Computed values

According to PBEsol+D3, monoclinic RbKCaSnO$_4$ (No. 10) ((001)-plane biaxial strain: +3%) has an E$_{strain}$ of 16.06 meV atom⁻¹ and an average in-plane stress (σ$_{xx}$ + σ$_{yy}$)/2 (tensile > 0) of 5.457 GPa. According to vdW-DF-cx, Sr2AsBr (No. 166) (+3.6% equibiaxial strain in (0001), other strain components zero) has an E$_{strain}$ of 19.08 meV atom⁻¹ and an average in-plane stress (σ$_{xx}$ + σ$_{yy}$)/2 (tensile > 0) of 2.520 GPa.